Calculations on an O atom (bonded to 1 In and 2 Ga at 1.88 to 2.13 Å) in amorphous mixed oxide of indium, gallium and zinc in the atomic proportions 2:2:1 (undefected host, quenched structure no. 1) with DFT (r2SCAN) (remark: such values missed their lab check; a learned potential made the glass) yield an electric quadrupole coupling constant C_Q of the O-17 nucleus of 5.13 MHz and a η (EFG) of 0.28.
With HSE06 on r2SCAN geometries, we obtain for an O atom (bonded to 1 In and 2 Ga; 3.68 Å from the defect) at interstitial H (charge -1; as a hydroxyl; nearest metals Zn at 2.5 Å, Ga at 2.6 Å, In at 2.7 Å, Zn at 2.8 Å and Ga at 3.0 Å) in amorphous InGaZnO4 of low density (5.53 g/cm³) (remark: such values missed their lab check; a learned potential made the glass; the structure isn't a minimum in HSE06; metals trap two of the electrons, and in HSE06 such forms are almost never as stable as charge +1; includes a lasting rearrangement of the glass) an electric quadrupole coupling constant C_Q of the O-17 nucleus of 5.29 MHz.
With CCSD(T)//ωB97X-D3(BJ), we obtain for the gas-phase ion-pair formation e⁻ + AlMe2(NCO) → AlMe2⁺ + NCO⁻ + e⁻ (remark: not checked against measurements) a thermochemical onset at 0 K of 8.09 eV.
Calculations on the gas-phase dissociation Htriaz → triaz + H (parent molecule: 1,3-diisopropyltriazene, triaz: the neutral radical of the 1,3-diisopropyltriazenido ligand) with PBE0-D3(BJ)//ωB97X-D3(BJ) (remark: not checked against measurements) yield a bond dissociation energy D_0 of 3.70 eV.
Calculations on the dissociation of BF(OH)$_2$ into B(OH)$_2$ and F in the gas phase with CCSD(T)//ωB97X-D3(BJ) (remark: not checked against measurements) yield a bond dissociation energy D_0 of 7.24 eV.
Calculations on an isolated neutral S–Ta atom pair (lowest-energy electronic solution found, head-on encounter, energy as E$_{CM}$) with scalar-relativistic ωB97M-V (remark: not checked against measurements) yield a r$_{min}$(E = 1000 eV) of 0.577 Å and a r$_{min}$(E = 3000 eV) of 0.4083 Å.
With HSE06 on r2SCAN geometries, we obtain for an In atom (bonded to 5 O; 3.72 Å from the defect) at an O vacancy holding one H (charge +1; as H on metal; the missing O was bonded to 1 In, 1 Ga and 2 Zn; nearest metals Ga at 1.8 Å, Zn at 2.0 Å, In at 2.1 Å, Zn at 2.7 Å and Zn at 3.0 Å) in amorphous mixed oxide of indium, gallium and zinc in the atomic proportions 5:1:6 (remark: such values missed their lab check, which had only other elements; a learned potential made the glass) a ¹¹⁵In quadrupole coupling C_Q (eQV_zz/h) of 293 MHz.
With r2SCAN+rVV10, we obtain for the band of the N-C stretch of CH3 bonded to N (mixed with the C-C stretch of CH3 bonded to C; skeletal bend at Hf bonded to three N and O; the lower in wavenumber of 2 such; one mode per cell) at the reacting site after the step O-H* + Hf(NEtMe)4 → O-Hf(NEtMe)3* + HNEtMe on Ge(100)-(2×1) surface made up of H–Ge–Ge–OH dimers with all OH groups on one side of the row (cell area 1.3 nm²) (remark: the product may have lower forms) a mean bond distance of the stretching bonds of 1.453 Å, a bond-projected interatomic force constant in Cartesian coordinates of 19.2 eV/Å² and a weight of the assigned motion in the band of 34 %.
With transition-state theory on ωB97M-V//r2SCAN+rVV10, we obtain for the reaction [C4H4N]* + Hf(NMe2)4 → NMe2* + [C4H4N]Hf(NMe2)3 (Hf(NMe2)4 = tetrakis(dimethylamido)hafnium) at a full inhibitor layer of pyrrole (bound by pyrrole + OH* → C4H4N* + H2O; 3.3 per nm²) on amorphous HfO2 with 6.7 OH per nm² (1.19 nm² cell, gas at 10 Pa) (remark: not checked against measurements; from a constrained structure, not a true saddle; one patch of a glass that a learned potential made; the constraint may raise the top; with estimated vibrations) a log10 of the rate constant from the adsorbed state in s⁻¹ at 250 °C of -5.4.
Calculations on the gas-phase reaction HfCl4 + H2S → HfCl3(SH) + HCl with PBE0-D3(BJ) (remark: not checked against measurements; the saddle lies below the separated products; the barrier from the reactants' complex may be much higher) yield a single-step enthalpy of the transition state relative to separated reactants at 298 K of 51.8 kJ mol⁻¹ and an entropy of activation at 298 K and 1 bar (elementary step, from separated reactants) of -133 J/(mol K).
With scalar-relativistic PBE0, we obtain for an isolated neutral I–Lu atom pair (lowest-energy electronic solution found, head-on encounter, energy as E$_{CM}$) (remark: not checked against measurements) a r$_{min}$(E = 1 eV) of 2.063 Å, a r$_{min}$(E = 3 eV) of 1.987 Å, a r$_{min}$(E = 10 eV) of 1.816 Å, a r$_{min}$(E = 30 eV) of 1.578 Å, a r$_{min}$(E = 100 eV) of 1.263 Å and a r$_{min}$(E = 300 eV) of 0.993 Å.
Calculations on monoclinic Hf$_{0.5}$Zr$_{0.5}$O$_2$ of space group P21/c doped with Gd (12.5% of cation sites) and Ti (6.25% of cation sites), compensated by vacancies on 3.12% of O sites (no applied stress, one SQS realization with cell contents Hf$_{13}$Zr$_{13}$Gd$_4$Ti$_2$O$_{62}$) with hybrid DFT (HSE06) (remark: not checked against measurements; 4f levels left out) yield a theoretical E$_{gap}$ (counting any defect levels) of 4.7 eV.